Simulation summary

Al (Fm-3m), solute Si on the (111) surface, unreconstructed, with the B step (close-packed, with a triangular microfacet), on the vicinal (332) surface with terraces 13.1 Å wide, one Si per 8.5 Å of step; PBEsol (remark: the same calculation in r2SCAN+rVV10 missed its lab check; sensitive to the k-mesh); E_terrace − E_step (total energies at the most stable site of each kind, positive if the step is preferred): 0.25 eV; change in step energy per unit length on moving Si from the terrace to the step: -30 meV/Å; log₁₀ of the step/terrace Boltzmann population ratio per site at 25 °C (lowest-energy site of each, dilute limit): 4.3; log₁₀ of the step/terrace Boltzmann population ratio per site at 200 °C (lowest-energy site of each, dilute limit): 2.7; log₁₀ of the step/terrace Boltzmann population ratio per site at 400 °C (lowest-energy site of each, dilute limit): 1.9
Cu (Fm-3m), solute Co on the (111) surface, unreconstructed, with the A step (close-packed, with a square microfacet), on the vicinal (557) surface with terraces 12.4 Å wide, one Co per 7.6 Å of step; PBEsol (remark: the same calculation in r2SCAN+rVV10 missed its lab check); E_terrace − E_step (total energies at the most stable site of each kind, positive if the step is preferred): 0.06 eV; change in step energy per unit length on moving Co from the terrace to the step: -8 meV/Å; log₁₀ of the step/terrace Boltzmann population ratio per site at 25 °C (lowest-energy site of each, dilute limit): 1.0; log₁₀ of the step/terrace Boltzmann population ratio per site at 200 °C (lowest-energy site of each, dilute limit): 0.6; log₁₀ of the step/terrace Boltzmann population ratio per site at 400 °C (lowest-energy site of each, dilute limit): 0.5